Computed values

According to MS0, the point defect Pbᵢ (q = 0) in PbPtAsO₆ (P312) (27-site supercell, all Δμ = 0 relative to the elemental phases) (remark: doubtful: it includes the strain energy of another functional's geometry) has a formation energy of 1.23 eV. At the r2SCAN+D3(BJ) level, the point defect Ga_In (q = 0) in Ga₃InSe₄ (Pmm2) (32-site supercell, all Δμ = 0 relative to the elemental phases) (remark: doubtful: it includes the strain energy of another functional's geometry) shows a formation energy of 0.01 eV. According to PBEsol, a neutral Ca-on-Ba antisite (site 1 of 2) in Ba3CaF8 (I4/mmm) (24-atom cell, from the pure elements) (remark: doubtful: it relaxed to a cell whose proportions differ from the given one's by over 8%) has a formation energy of 0.26 eV. At the HSE06 level, a neutral Ni interstitial in SrMg11Ni (P-1) (26-atom cell, from the pure elements) (remark: doubtful: it includes the strain energy of another functional's geometry) shows a formation energy of 0.12 eV. At the r2SCAN+rVV10 level, the point defect Oᵢ (q = 0) in Al₆Cu₂IrRu₃ (P4/mmm) (48-site supercell, all Δμ = 0 relative to the elemental phases) shows a formation energy of -2.25 eV. At the r²SCAN level, the point defect V_Rh (q = 0) (14-fold site) in Rh₅Y₂P₂ (P4/mmm) (36-site supercell, all Δμ = 0 relative to the elemental phases) shows a formation energy of 1.39 eV. According to PBEsol, a neutral Pt-on-Sc antisite (site 2 of 3) in Sc5PtNi4 (P4/mmm) (40-atom cell, from the pure elements) (remark: doubtful) has a formation energy of -0.13 eV. According to HSE06, the point defect Bᵢ (q = 0) in Sc₂GeSe (R3̄m) (28-site supercell, all Δμ = 0 relative to the elemental phases) (remark: doubtful: it includes the strain energy of another functional's geometry) has a formation energy of 1.07 eV. At the PBEsol level, the point defect V_Ni (q = 0) (4-fold site) in Ni₅CuTe₈ (I4̄m2) (28-site supercell, all Δμ = 0 relative to the elemental phases) shows a formation energy of 0.37 eV. According to PBEsol, the point defect Ca_Ir (q = 0) in Ir₂Ca₃B (C2/c) (24-site supercell, all Δμ = 0 relative to the elemental phases) has a formation energy of 2.57 eV. According to PET-MAD-S 1.6 (machine-learned potential), the point defect Nb_Al (q = 0) in Al₄Nb₂Y (I4/mmm) (28-site supercell, all Δμ = 0 relative to the elemental phases) has a formation energy of 1.54 eV. According to r2SCAN-L, the point defect Seᵢ (q = 0) in Mo₄SSe₆Te (P3m1) (48-site supercell, all Δμ = 0 relative to the elemental phases) (remark: doubtful: it includes the strain energy of another functional's geometry) has a formation energy of 2.66 eV. At the SevenNet-0 (machine-learned potential) level, the point defect Vac_Pt (q = 0) in PdPtFeV (I4̄m2) (32-site supercell, all Δμ = 0 relative to the elemental phases) shows a formation energy of 2.20 eV. According to r2SCAN+D3(BJ), the point defect Liᵢ (q = 0) in PtNaRbAs₂ (C2/c) (30-site supercell, all Δμ = 0 relative to the elemental phases) has a formation energy of 0.65 eV. According to r²SCAN, the point defect Heᵢ (q = 0) in TlRbC₂O₆ (R3̄) (40-site supercell, all Δμ = 0 relative to the elemental phases) has a formation energy of 0.12 eV. At the PBEsol level, the point defect V_Se (q = 0) (next to 1 Sb and 2 Ti) in a sheet of TiSbSe₄ (36-site supercell, all Δμ = 0 relative to the elemental phases) shows a formation energy of 0.58 eV. At the HSE06 level, the point defect V_La (q = 0) (next to 3 P and 3 S) in La₃P₂S (P3̄m1) (54-site supercell, all Δμ = 0 relative to the elemental phases) (remark: doubtful: it includes the strain energy of another functional's geometry) shows a formation energy of 4.34 eV. At the r²SCAN level, a neutral Bi interstitial in Sc5SbBi4 (Immm) (30-atom cell, from the pure elements) shows a formation energy of 3.95 eV. At the HSE06+D3(BJ) level, the point defect V_S (q = 0) (next to 2 Sn and 1 Ti) in SnTi₂HfS₈ (P2/m) (24-site supercell, all Δμ = 0 relative to the elemental phases) (remark: doubtful: it includes the strain energy of another functional's geometry) shows a formation energy of 2.11 eV. At the MACE-MPA-0 (machine-learned potential) level, the point defect Arᵢ (q = 0) in Sr₂KRbI₆ (R3) (30-site supercell, all Δμ = 0 relative to the elemental phases) shows a formation energy of 0.44 eV. According to MS1, a neutral V vacancy in LaV2Si2C (P4/mmm) (24-atom cell, from the pure elements) (remark: doubtful: it includes the strain energy of another functional's geometry) has a formation energy of 3.45 eV. According to r²SCAN, the point defect Pᵢ (q = 0) in AsP₃ (R3) (phosphorus-rich, 36 atoms/cell) has a formation energy of 2.24 eV. At the PBEsol level, the point defect V_Zn (q = 0) (next to 4 Hf and 4 Zn) in Zn₂PdHf (F4̄3m) (32-site supercell, all Δμ = 0 relative to the elemental phases) shows a formation energy of 0.70 eV. According to r²SCAN, the point defect Zn_Ga (q = 0) in AlGaZn₃N₄ (Cc) (36-site supercell, all Δμ = 0 relative to the elemental phases) has a formation energy of 1.99 eV. According to r²SCAN, the point defect Ge_Pt (q = 0) (site 2 of 5) in Pt₁₂Mg₃Ge (P4/mmm) (32-site supercell, all Δμ = 0 relative to the elemental phases) has a formation energy of 0.80 eV. At the r²SCAN level, the point defect Ga_As (q = 0) in GaBa₂AsP (Pmmn) (30-site supercell, all Δμ = 0 relative to the elemental phases) shows a formation energy of 2.33 eV. According to PBEsol, the point defect V_Ru (q = 0) in Ga₈RuZr₂ (P4/mmm) (44-site supercell, all Δμ = 0 relative to the elemental phases) has a formation energy of 1.23 eV. According to PET-OMAD-S (machine-learned potential), a neutral S vacancy (site 2 of 3) in InGaS3 (P61) (30-atom cell, from the pure elements) has a formation energy of 2.01 eV. At the PET-OMat-S (machine-learned potential) level, the point defect Zrᵢ (q = 0) in PtIr₃Zr₂Si₄ (P4̄m2) (30-site supercell, all Δμ = 0 relative to the elemental phases) shows a formation energy of 4.51 eV. At the r²SCAN level, the point defect V_Au (q = 0) (site 3 of 3) in Au₃Pt (Pmm2) (platinum-rich, 32 atoms/cell) shows a formation energy of 0.74 eV. According to r2SCAN+SOC, the point defect V_Cu (q = 0) (next to 6 In and 3 Sc) in InCuSc (P31m) (27-site supercell, all Δμ = 0 relative to the elemental phases) has a formation energy of 0.35 eV. At the HSE06 level, the point defect Cdᵢ (q = 0) in Sn₅CdTe₆ (C2/m) (36-site supercell, all Δμ = 0 relative to the elemental phases) (remark: doubtful: it includes the strain energy of another functional's geometry) shows a formation energy of 1.52 eV.